- gaseous GeF(NH2), name: amidofluorogermanium: ωB97M-V//ωB97X-D3(BJ) proportion of Ge 4p character in the extra electron's orbital in the optimised anion structure 92 %, proportion of F 2p character in the extra electron's orbital in the optimised anion structure 4 %, root-mean-square radius of the excess electron's orbital at the optimized anion geometry 2.1 Å
- gaseous GeMe2(NMe2), name: (dimethylamido)dimethylgermanium: ωB97M-V//ωB97X-D3(BJ) proportion of Ge 4p character in the extra electron's orbital in the optimised anion structure 55 %, proportion of Ge 4s character in the extra electron's orbital in the optimised anion structure 20 %, proportion of C 2p character in the extra electron's orbital in the optimised anion structure 12 %, proportion of H 1s character in the extra electron's orbital in the optimised anion structure 6 %, root-mean-square radius of the excess electron's orbital at the optimized anion geometry 1.9 Å
- gaseous Ge(OH)2, name: dihydroxogermanium: ωB97M-V//ωB97X-D3(BJ) proportion of Ge 4p character in the extra electron's orbital in the optimised anion structure 87 %, proportion of O 2p character in the extra electron's orbital in the optimised anion structure 8 %, root-mean-square radius of the excess electron's orbital at the optimized anion geometry 2.2 Å
- gaseous GeH(OH), name: hydrido(hydroxo)germanium: ωB97M-V//ωB97X-D3(BJ) proportion of Ge 4p character in the extra electron's orbital in the optimised anion structure 90 %, proportion of O 2p character in the extra electron's orbital in the optimised anion structure 7 %, root-mean-square radius of the excess electron's orbital at the optimized anion geometry 2.1 Å
- gaseous Ge(OEt)2, name: diethoxogermanium: ωB97M-V//ωB97X-D3(BJ) proportion of Ge 4p character in the extra electron's orbital in the optimised anion structure 89 %, proportion of O 2p character in the extra electron's orbital in the optimised anion structure 6 %, root-mean-square radius of the excess electron's orbital at the optimized anion geometry 2.1 Å
- gaseous GeMe2(CF3), name: dimethyl(trifluoromethyl)germanium: ωB97M-V//ωB97X-D3(BJ) proportion of Ge 4p character in the extra electron's orbital in the optimised anion structure 55 %, proportion of Ge 4s character in the extra electron's orbital in the optimised anion structure 21 %, proportion of C 2p character in the extra electron's orbital in the optimised anion structure 12 %, proportion of H 1s character in the extra electron's orbital in the optimised anion structure 6 %, root-mean-square radius of the excess electron's orbital at the optimized anion geometry 1.9 Å
- gaseous GeH3(OiPr), name: isopropoxygermane: ωB97M-V//ωB97X-D3(BJ) (remark: the ion is at best metastable) proportion of Ge 4p character in the extra electron's orbital in the optimised anion structure 47 %, proportion of H 1s character in the extra electron's orbital in the optimised anion structure 16 %, proportion of O 2p character in the extra electron's orbital in the optimised anion structure 15 %, proportion of Ge 4s character in the extra electron's orbital in the optimised anion structure 15 %, fraction of the relaxed anion's excess-electron orbital outside the occupied free-atom shells 5 %, root-mean-square radius of the excess electron's orbital at the optimized anion geometry 2.1 Å
- gaseous Ge(NH2), name: amidogermanium: ωB97M-V//ωB97X-D3(BJ) proportion of Ge 4p character in the extra electron's orbital in the optimised anion structure 89 %, proportion of N 2p character in the extra electron's orbital in the optimised anion structure 8 %, root-mean-square radius of the excess electron's orbital at the optimized anion geometry 2.2 Å